DFT results

With DFT-r2SCAN, we obtain for AgBe3AlO5 in R-3m, No. 166 an average volume per atom of 8.5 A^3/atom. With r2SCAN+rVV10, we obtain for Sr2PaP3 in Immm, No. 71 a B0 of 69 GPa.